First-principles data

Crystal	Method	Result
gas-phase silyl group transfer between MoOCl3 and Si2Cl6 producing MoO(SiCl3)Cl2 and SiCl4	ωB97X-D3(BJ)	entropy of activation at 298 K and 1 bar (doublet pathway, from separated reactants) -214.7 J/(mol K); vibrational zero-point component of Δ‡H on the doublet PES referenced to the separated reactants 3.6 kJ mol⁻¹
protonolysis reaction AlH(CH3)(OH)(g) + H2O(g) → AlH(OH)2(g) + CH4(g)	ωB97X-D3(BJ)	ΔS‡(298 K, 1 bar) relative to separated reactants on the singlet surface -149.3 J/(mol K); ZPE(TS) − ΣZPE(isolated reactants) for the singlet path 0.5 kJ mol⁻¹
gas-phase silyl group transfer between MoO2I2 and SiH2Cl2 producing MoO2(SiHCl2)I and HI	ωB97X-D3(BJ)	ΔS‡(298 K, 1 bar) relative to separated reactants on the singlet surface -163.9 J/(mol K); ZPE(TS) − ΣZPE(isolated reactants) for the singlet path -6.5 kJ mol⁻¹